DFT results

r²SCAN gives Ta12HgGa3SnC8 [P3m1] a calculated density of 13.48 g/cc, an energy relative to competing phases of 35 meV/atom, an E_coh per atom of 7.31 eV per atom and an electronic DOS g(EF) of 0.22 per eV per atom.

r²SCAN gives TaMo₂Sb [P4/nmm] a formation energy of -0.07 eV per atom.

r2SCAN+rVV10 gives B₃AsP₂ (310) [Cmc2₁] a surface energy of 1.67 J/m².

r²SCAN gives Li₄MgGe₂TeSe₆ [Cc] an average volume per atom of 25.0 Å^3/atom.

r2SCAN with independent particles and HSE06's gap, at 589 nm gives Ru11TcO47Br [P1] (gap: HSE06, wavelength: 589, thickness: 500) a n at 589 nm (for ħω < direct Eg) of 2.47 and an optical birefringence at λ = 589 nm (provided ħω is below the direct bandgap) of 0.025.

HSE predicts that Ba₁₂Lu₂₂AgInO₄₈ [P1] has a calculated band gap in the presence of spin-orbit coupling of 1.57 eV.

r2SCAN+D4 predicts that LiBiSI₂ [P3m1] has an average volume per atom of 32.2 Å^3/atom.

r²SCAN gives the (105) surface of RuAl2 [I4/mmm] a surface energy of 2.04 J/m².

r2SCAN+rVV10 gives the (11-20) surface of Na6SrTh6F30 [R-3] (remark: perhaps lowered by a distortion) a surface energy of 0.76 J/m².

r²SCAN gives Ta₂Os₅Ga₂ (100) [Cmcm] a surface energy of 2.52 J/m².

r²SCAN predicts that Ba₂ZnAuScO₃ [P4/nmm] has an E_surf for the lowest-energy termination of the most easily formed face of 0.40 J/m².

r²SCAN gives CuAl₃PN₅ [P4̄2₁m] a formation energy of -1.11 eV per atom.

r²SCAN predicts that Ga₁₅BiAs₁₆ [I4̄3m] has a calculated density of 5.41 g/cc and an E_coh per atom of 3.21 eV per atom.

a learned potential, on a structure that the potential relaxed and DFT didn't gives Ca₃TaF₁₁ [P1̄] a V_MLIP (MLIP-relaxed geometry, not DFT-relaxed) of 12.43 Å^3/atom, an energy of formation ΔEf from a machine-learned interatomic potential at the geometry optimized with that potential rather than DFT of -3.883 eV per atom and an energy relative to competing phases from a machine-learning potential, on a geometry optimized with the potential but not with DFT of 50 meV/atom.

r²SCAN predicts that the neutral V_In defect in Sm₃IrIn₅ [P6̄2m] (In-rich growth conditions) has a formation energy E_f of 1.77 eV.

r²SCAN gives La₂SnO [Pnma] a net spin moment of 0.00 μB/atom.

r²SCAN predicts that KAgV₂O₆ [C2/c] has a formation energy of -2.22 eV per atom.

r²SCAN predicts that CuMn₂Te₆ [Pbca] has a shear modulus of 26 GPa and a Young's modulus of elasticity of 66 GPa.

r2SCAN+rVV10 gives Cd₂ZnGaSbTe₃ [Pmn2₁] a bulk modulus K of 47 GPa.

r²SCAN gives V₂W₂O₁₁ [Pnma] a formation energy of -2.29 eV per atom.

r²SCAN predicts that Cd₂Zn₂PSeSBr [P222₁] has a calculated band gap of 1.52 eV.

r2SCAN+rVV10 gives Be₄PoSe₃ [Pm] a formation energy of -0.69 eV per atom.

r2SCAN+rVV10 predicts that a neutral Te vacancy in NaLiSr4BiAsTe2 [Pmmn] has a change in net spin moment caused by a single vacancy of 0.00 μB.

r²SCAN predicts that TcSb [P2₁3] has a formation energy of 0.13 eV per atom.

r²SCAN predicts that Rb₂Y₃BO₄N₂ [R3̄m] has a calculated density of 4.65 g/cc and an energy relative to competing phases of 35 meV/atom.

HSE predicts that BaMg2CdAl2Ge2O10F2 [C2] (carriers: electrons) has a minimum vertical separation between the two lowest conduction bands near the CBM (HSE06, up to 5 eV) of 1.61 eV.

derived from HSE06, and from the study of a defect (r2SCAN+rVV10, against HSE06's band edges) predicts that K on Ba's site in Ba8La6H32Se [R-3] has an energy separation between the dopant's acceptor level and the closer band edge of 1.50 eV.

r²SCAN gives HfTiCu (0001) [P6₃/mmc] a workfunction of 3.78 eV.

r²SCAN predicts that Ti₂BiO [I4/mmm] has a formation energy of -1.29 eV per atom.

r2SCAN+rVV10 predicts that the (10-11) surface of La3Be2B4 [P-3m1] has a workfunction of 2.66 eV.

r2SCAN+rVV10 predicts that the (010) surface of Cs5C6 [C2221] has a surface energy of 0.09 J/m².

r²SCAN predicts that AgSe (213̄0) [P6₃mc] has a surface energy of 0.09 J/m².